{"formula": "carbon", "case": "ultrathin sheet, +1.5% uniaxial strain along the shortest lattice vector", "xc": "DFT-PBE", "energy relative to the unstrained cell [meV/atom]": 5.306, "uniaxial stress, positive in tension [N/m]": 4.976}
{"formula": "tetragonal ordered W₀.₇₅Mo₀.₂₅O₃", "sg": "P4", "case": "under biaxial strain of +0.75% in the (001) plane", "xc": "DFT-PBE", "energy relative to the unstrained cell [meV/atom]": 0.465, "mean in-plane stress, positive in tension [GPa]": 0.685}
{"formula": "monoclinic O₅PTa", "sg": "C2/c", "case": "under biaxial strain of -1.2% in the (100) plane", "xc": "DFT-PBEsol", "energy relative to the unstrained cell [meV/atom]": 2.751, "mean in-plane stress, positive in tension [GPa]": -2.407}
{"formula": "rhombohedral Al₅BN₆", "sg": "R3", "case": "-1.2% uniaxial strain parallel to [0001]", "xc": "PET-MAD-S 1.6+D3(BJ) (machine-learned potential)", "energy relative to the unstrained cell [meV/atom]": 1.363, "uniaxial stress, positive in tension [GPa]": -3.773}
{"formula": "rhombohedral potassium metaniobate", "sg": "R3m", "case": "+2% uniaxial strain parallel to [0001]", "xc": "DFT-PBE", "energy relative to the unstrained cell [meV/atom]": 2.630, "uniaxial stress, positive in tension [GPa]": 3.342}
{"formula": "NaCl-type lanthanum monophosphide", "case": "under biaxial strain of +2.4% in the (001) plane", "xc": "DFT-PBE", "energy relative to the unstrained cell [meV/atom]": 16.48, "mean in-plane stress, positive in tension [GPa]": 3.736}
{"formula": "trigonal HfMo₃N₄", "sg": "P3̄m1", "case": "under biaxial strain of -1.5% in the (0001) plane", "xc": "PET-OMAD-S (machine-learned potential)", "energy relative to the unstrained cell [meV/atom]": 7.993, "mean in-plane stress, positive in tension [GPa]": -8.678}
{"formula": "orthorhombic diruthenium phosphide", "sg": "Pnma", "case": "under biaxial strain of -1% in the (001) plane", "xc": "SevenNet-l3i5 (machine-learned potential)", "energy relative to the unstrained cell [meV/atom]": 0.988, "mean in-plane stress, positive in tension [GPa]": -1.170}
{"formula": "monoclinic ordered In₀.₅Ga₀.₂₅Al₀.₂₅N", "sg": "Pm", "case": "sheared by +1.8% between the [001] and [010] axes", "xc": "PET-OMAD-S+D3(BJ) (machine-learned potential)", "energy relative to the unstrained cell [meV/atom]": 0.809, "shear stress [GPa]": 1.142}
{"formula": "HgZn2SeTe2", "sg": "P3m1", "case": "-3.6% biaxial strain in the (0001) plane, other dimensions held", "xc": "PET-OMat-S (machine-learned potential)", "energy relative to the unstrained cell [meV/atom]": 23.96, "mean in-plane stress, positive in tension [GPa]": -3.861}
{"formula": "monoclinic Co₃P₄Rh₃Sc", "sg": "Pm", "case": "uniaxial ε_[010] = -3.6%, ε_⊥ = 0", "xc": "DFT-PBEsol", "remark": "doubtful", "energy relative to the unstrained cell [meV/atom]": 18.66}
{"formula": "GeSc2Se2Te2", "sg": "Pmm2", "case": "-0.75% biaxial strain in the (010) plane", "xc": "SevenNet-0 (machine-learned potential)", "energy relative to the unstrained cell [meV/atom]": 0.869, "mean in-plane stress, positive in tension [GPa]": -0.706}